formula  symmetry  method  remark  E_mix (ref. VWN2 and TiWN2, both Imm2) [meV/atom]
TiV2W3N6  #44  LDA  doubtful: it includes the strain energy of another functional's geometry  -1.361